DFT results

According to WC, BSi2As (space group I-42d) (at 1.5 GPa) has a calculated band gap of 0.00 eV. According to DFT (r2SCAN), tetragonal ordered Ge0.25Si0.75 (space group #115) (at 0.5 GPa) has a calculated band gap of 0.55 eV.